compound & space group & functional & remark & energy of formation [eV/atom] & lab value \\
\hline
Pb4HgS5 & R-3m & DFT (LDA) & doubtful: it includes the strain energy of another functional's geometry & -0.52 & - \\
ReAlPb & P4/nmm & DFT (LDA) & doubtful: it includes the strain energy of another functional's geometry & 0.27 & - \\
alpha-cristobalite GeO2 & P41212 & r2SCAN+rVV10 & - & -1.78 & GeO2 (phase not stated): formation enthalpy = -580 kJ/mol (298 K) \\
Al$_2$AsSb & C222 & DFT-PBEsol & - & -0.26 & - \\